DFT results

With r2SCAN+rVV10, we obtain for the band of the Si-O stretch of O bonded to Mo and Si (mixed with the Mo-O stretch of O bonded to Mo and Si; one mode per cell) at the reacting site after the step O-MoOCl3* + NH3 → O-MoOCl2(NH2)* + HCl (earlier: MoOCl4 binds at O-H and loses Cl as HCl) on OH-terminated α-cristobalite SiO2(101) with 4.9 single Si-OH groups per nm² (1.6 nm² cell) (remark: not checked against measurements; the product may have lower forms) a surface-normal component of the infrared intensity per cell of 730 km/mol.
With r2SCAN+rVV10, we obtain for the band of the bend of SiH bonded to Ge and two Si (2 modes per cell) beside the reacting site before the step SiHCl3(g) → SiHCl2* + Cl* (at two bonded surface atoms (bare Ge and bare Ge)) on H/Si(110) (H-capped everywhere but the reacting site) (1.3 nm² cell) (remark: not checked against measurements) a surface-normal component of the infrared intensity per cell of 1.0 km/mol.
Calculations on the band of the antisymmetric Si-Cl stretch of Cl bonded to Si (3 modes per cell) at the reacting site before the step O-H* + O-Si(SiCl3)Cl2* → (O)2Si(SiCl3)Cl* + HCl (earlier: Si2Cl6 binds at O-H and loses Cl as HCl; SiCl3 = trichlorosilyl) on a-InGaZnO4 with 6.9 surface OH sites per nm² (1.2 nm² cell) with rev-vdW-DF2 (remark: not checked against measurements; one small patch, and a learned potential made the glass) yield a surface-normal component of the infrared intensity per cell of 100 km/mol.
With rev-vdW-DF2, we obtain for the band of the bend of NH bonded to two Si (mixed with the antisymmetric Si-N stretch of NH bonded to two Si; the higher in wavenumber of 2 such; one mode per cell) at the reacting site before the step N-HfCl(NH2)2* + NH3 → N-Hf(NH2)3* + HCl (earlier: HfCl4 binds at N-H and loses Cl as HCl, then NH3 replaces the grafted group's Cl with NH2, releasing HCl (twice)) on NH2/NH-terminated β-Si3N4(0001) (6.0 NH2 nm⁻², 6.0 NH nm⁻²) (1.5 nm² cell) (remark: not checked against measurements) a surface-normal component of the infrared intensity per cell of 3.4 km/mol.